| compound | symmetry | theory | DD-r2SCANH minimum direct gap minus fundamental gap [eV] |
|---|---|---|---|
| tetragonal TeOF2 | #76 | DD-r²SCANH with spin-orbit coupling | 0.05 |
| delafossite LaCuO2 | - | DD-r²SCANH with spin-orbit coupling | 0.03 |
| rhombohedral K2Sn2O3 | - | DD-r²SCANH with spin-orbit coupling | 0.00 |
| monoclinic NaClO4·H2O | #15 | DD-r²SCANH | 0.00 |
| tetragonal sodium tetrafluoroaurate(III) | #124 | DD-r²SCANH with spin-orbit coupling | 0.00 |
| orthorhombic lead(II) metasilicate | #19 | DD-r²SCANH with spin-orbit coupling | 0.18 |
| tetragonal Tl2CdGeSe4 | #121 | DD-r²SCANH with spin-orbit coupling | 0.00 |
| monoclinic HgPt2I6 | #12 | DD-r²SCANH with spin-orbit coupling | 0.24 |
| MgTi2O2(AsO4)2 | P21/c | DD-r²SCANH with spin-orbit coupling | 0.03 |
| orthorhombic dilithium tetraborate | #31 | DD-r²SCANH | 0.31 |
| Lu2O2IBr | Pmma | DD-r²SCANH with spin-orbit coupling | 0.00 |
| Li2Pd3O7 | P3 | DD-r²SCANH with spin-orbit coupling | 0.03 |
| cubic RbTl2AlF6 | #225 | DD-r²SCANH with spin-orbit coupling | 0.00 |
| orthorhombic Rb2NaGaAs2 | #72 | DD-r²SCANH with spin-orbit coupling | 0.03 |
| trigonal RbAu3S2 | #164 | DD-r²SCANH with spin-orbit coupling | 0.23 |
| InVO4 | Cmcm | DD-r²SCANH with spin-orbit coupling | 0.00 |
| monoclinic Pb2CdO2Br2 | #12 | DD-r²SCANH with spin-orbit coupling | 0.19 |
| CsVCl6 | R-3m | DD-r²SCANH with spin-orbit coupling | 0.10 |
| monoclinic LaCuS2 | #14 | DD-r²SCANH with spin-orbit coupling | 0.00 |
| hexagonal lithium potassium sulphate | #173 | DD-r²SCANH | 0.09 |
| monoclinic lead tetroxide | #12 | DD-r²SCANH with spin-orbit coupling | 0.09 |
| monoclinic sodium cyanate | #8 | DD-r²SCANH | 0.20 |
| rhombohedral magnesium orthotellurate | #148 | DD-r²SCANH with spin-orbit coupling | 0.22 |
| triclinic Be3H4ClF | #1 | DD-r²SCANH | 0.31 |